Computed values

Compound, Case, Functional, "d_min(Pd–C), q = -1 [angstrom]", Palladium displacement from the lattice site in the -1 charge state [angstrom]
zinc blende SiC, Pd_Si, hybrid DFT (HSE06), 2.08, 0.01